H-passivated diamond(111), neutral Si atom on C's site, surface cell area 0.88 nm²
functional: r²SCAN+rVV10
remark: this method missed its lab check
E_seg(8→1) (negative = favourable): -1.65 eV
segregation energy from the eighth atomic layer to the second atomic layer (negative if favourable): -1.35 eV
E_seg, L8 → L3 (negative if favorable): -0.47 eV
8th-to-4th-layer segregation energy (negative if favourable): -0.09 eV